r2SCAN+rVV10 run on tetragonal (P42/nmc) HfO2 with Sc on 6.25% of the cation sites and Mo on 3.12% of the cation sites, stress-free, one quasi-random Hf29Sc2MoO64 cell finished: effective coordination number (ECN) of Sc = 6.4, mean bond length of scandium atoms = 2.157 Å, effective coordination number (ECN) of Hf = 6.6, mean bond length of hafnium atoms = 2.136 Å, effective coordination number (ECN) of Mo = 4.0, mean bond length of molybdenum atoms = 1.802 Å
r2SCAN+rVV10 run on polar orthorhombic (Pca21) HfO2 with Sc on 12.5% of the cation sites and Mo on 6.25% of the cation sites, stress-free, one quasi-random Hf26Sc4Mo2O64 cell finished: effective coordination number (ECN) of Sc = 6.5, mean bond length of scandium atoms = 2.148 Å, effective coordination number (ECN) of Hf = 6.6, mean bond length of hafnium atoms = 2.125 Å, effective coordination number (ECN) of Mo = 5.4, mean bond length of molybdenum atoms = 1.917 Å